DFT results

Compound; Space group; Case; Functional; Result
Na2ScInCl6; R3; +1.5% uniaxial strain along [1-100]; DFT (PBEsol); "energy difference ΔE with respect to the unstrained lattice 0.234 meV/atom; uniaxial normal stress (compression negative) 0.241 GPa"
Ba2YAgO4; P4/mmm; -; r2SCAN meta-GGA; electron effective mass m* 1.21 m0
sodium hydrosulfide; P2_1/m; -; DD-PBE0; calculated Eg 5.6 eV
NbHgI4; C2/m; -; PBEsol+DMFT; "maximum dynamically screened moment of a d shell in the paramagnetic state 0.566 μ_B; max. instantaneous d moment 1.841 μ_B; mass enhancement m*/m 1.410"
ZrTiFe2Ir2Al2; P-4m2; -; r2SCAN meta-GGA; formation energy -0.7 eV per atom
ScAgCu2F8; I-4; +2.4% biaxial strain in the (001) plane; SCAN+rVV10; calculated Eg 0.9 eV
FeCo5Cd2; I4/mmm; -; MACE-MPA-0 (machine-learned potential); formation energy 0.2 eV per atom
Ca2Sr2SiGe; P-4m2; at 1.5 GPa; SevenNet-0 (machine-learned potential); average volume per atom 32 Å^3/atom